Simulation summary

Q: What does r2SCAN meta-GGA give for hexagonal Rh6MoW [P-6m2, hexagonal]?
A: The 300 K lattice-scattering resistivity in the basal plane is 21.81 μΩ cm, the phonon-induced electrical resistivity in the c direction at 300 K is 19.82 μΩ cm, the electron-phonon coupling constant λ is 0.437 and the electron mean free path at 300 K is 6.143 nm.

Task: estimate the r2SCAN meta-GGA result for tetragonal AlRh2Mo [P4/mmm, tetragonal] (remark: doubtful).
Answer: 300 K lattice-scattering resistivity in the basal plane 10.84 μΩ cm, phonon-induced electrical resistivity in the c direction at 300 K 7.415 μΩ cm, electron-phonon coupling constant λ 0.311 and electron mean free path at 300 K 21.36 nm

Task: estimate the r2SCAN meta-GGA result for trigonal ZrHf3B2S2 [P3m1, trigonal].
Answer: 300 K lattice-scattering resistivity in the basal plane 17.36 μΩ cm, phonon-induced electrical resistivity in the c direction at 300 K 165.5 μΩ cm, electron-phonon coupling constant λ 0.358 and electron mean free path at 300 K 6.550 nm

Q: What does GGA-PBEsol give for V2Cu2C [R-3m] (on the lattice of V2Pd2C)?
A: The 300 K lattice-scattering resistivity in the basal plane is 48.13 μΩ cm, the phonon-induced electrical resistivity in the c direction at 300 K is 61.54 μΩ cm, the electron-phonon coupling constant λ is 0.616 and the electron mean free path at 300 K is 2.243 nm.

Q: What does r2SCAN meta-GGA give for tetragonal PtLaAl [P4/nmm, tetragonal]?
A: The 300 K lattice-scattering resistivity in the basal plane is 24.04 μΩ cm, the phonon-induced electrical resistivity in the c direction at 300 K is 63.31 μΩ cm, the electron-phonon coupling constant λ is 0.526 and the electron mean free path at 300 K is 4.879 nm.

Task: estimate the r2SCAN meta-GGA result for BaCuAl2 [R-3m] (on the lattice of BaPtAl2).
Answer: 300 K lattice-scattering resistivity in the basal plane 26.59 μΩ cm, phonon-induced electrical resistivity in the c direction at 300 K 69.43 μΩ cm, electron-phonon coupling constant λ 0.708 and electron mean free path at 300 K 5.789 nm

Q: What does GGA-PBEsol give for BaMgZn [P4/nmm] (on the lattice of BaMgAu)?
A: The 300 K lattice-scattering resistivity in the basal plane is 25.01 μΩ cm, the electron-phonon coupling constant λ is 0.445 and the electron mean free path at 300 K is 5.274 nm.

Task: estimate the r2SCAN meta-GGA result for rhombohedral InCu3Mg3 [R-3m, rhombohedral] (at the lattice parameters of Mg3Rh3In).
Answer: 300 K lattice-scattering resistivity in the basal plane 6.870 μΩ cm, phonon-induced electrical resistivity in the c direction at 300 K 10.27 μΩ cm, electron-phonon coupling constant λ 0.366 and electron mean free path at 300 K 13.07 nm

Task: estimate the r2SCAN meta-GGA result for tetragonal MgPd2Sc3 [P4/mmm, tetragonal] (at the lattice parameters of Sc3Pd2Zn).
Answer: 300 K lattice-scattering resistivity in the basal plane 16.93 μΩ cm, phonon-induced electrical resistivity in the c direction at 300 K 39.92 μΩ cm, electron-phonon coupling constant λ 0.359 and electron mean free path at 300 K 5.782 nm

Task: estimate the GGA-PBEsol result for PdNiAgIn2 [P3m1] (at 12 GPa).
Answer: 300 K lattice-scattering resistivity in the basal plane 7.074 μΩ cm, phonon-induced electrical resistivity in the c direction at 300 K 13.19 μΩ cm, electron-phonon coupling constant λ 0.329 and electron mean free path at 300 K 11.62 nm

Task: estimate the r2SCAN meta-GGA result for tetragonal CuMgSrSi2 [I-4m2, tetragonal].
Answer: 300 K lattice-scattering resistivity in the basal plane 11.81 μΩ cm, phonon-induced electrical resistivity in the c direction at 300 K 13.74 μΩ cm, electron-phonon coupling constant λ 0.203 and electron mean free path at 300 K 17.54 nm

Task: estimate the r2SCAN meta-GGA result for tetragonal Al4W2Sc [I4/mmm, tetragonal].
Answer: 300 K lattice-scattering resistivity in the basal plane 15.43 μΩ cm, phonon-induced electrical resistivity in the c direction at 300 K 30.27 μΩ cm, electron-phonon coupling constant λ 0.255 and electron mean free path at 300 K 9.360 nm

Q: What does r2SCAN meta-GGA give for tetragonal AgAuMg2 [P4/mmm, tetragonal]?
A: The 300 K lattice-scattering resistivity in the basal plane is 5.038 μΩ cm, the phonon-induced electrical resistivity in the c direction at 300 K is 5.113 μΩ cm, the electron-phonon coupling constant λ is 0.299 and the electron mean free path at 300 K is 19.93 nm.

Task: estimate the r2SCAN meta-GGA result for tetragonal Mo2W [P4/nmm, tetragonal] (at the lattice parameters of TaMo2).
Answer: 300 K lattice-scattering resistivity in the basal plane 7.140 μΩ cm, phonon-induced electrical resistivity in the c direction at 300 K 7.619 μΩ cm, electron-phonon coupling constant λ 0.389 and electron mean free path at 300 K 11.95 nm

Task: estimate the r2SCAN meta-GGA result for tetragonal AlInZrHf [P4mm, tetragonal].
Answer: 300 K lattice-scattering resistivity in the basal plane 15.60 μΩ cm, phonon-induced electrical resistivity in the c direction at 300 K 63.91 μΩ cm, electron-phonon coupling constant λ 0.391 and electron mean free path at 300 K 6.444 nm

Q: What does GGA-PBEsol give for tetragonal Mo5Y [P4/mmm, tetragonal]?
A: The 300 K lattice-scattering resistivity in the basal plane is 11.41 μΩ cm, the phonon-induced electrical resistivity in the c direction at 300 K is 27.25 μΩ cm, the electron-phonon coupling constant λ is 0.424 and the electron mean free path at 300 K is 7.024 nm.